DFT results

| crystal | space group | system | method | remark | result |
|---|---|---|---|---|---|
| Mg1 Pb3 Se5 Sn1 | Cm, #8 | - | GGA-PBEsol | doubtful: the gap is so narrow that the bands may be inverted | m$_{e}$* 0.19 m0 |
| Ga1 In3 Se3 Te1 | Pm, #6 | isolated sheet, 1L | HSE06+D3(BJ) | - | calculated energy band gap 2.40 eV |